Simulation summary

formula	space group	case	theory	result
ordered MoS0.75Te1.25	Cm, no. 8	-3.6% uniaxial strain along [010]	DFT (LDA)	effective mass of electrons 0.58 m0
ordered In0.6Al0.2Ga0.2N	Cm, no. 8	-	DFT (PBEsol)	computed band gap E_g 0.40 eV
ordered In0.75Ga0.25P	Amm2, no. 38	-1.5% biaxial strain in the (001) plane	DFT (LDA)	effective mass of electrons 0.06 m0
ordered PtGe0.5Si0.5	Pmma, no. 51	+1% biaxial strain in the (001) plane	DFT (r2SCAN)	computed band gap E_g 0.00 eV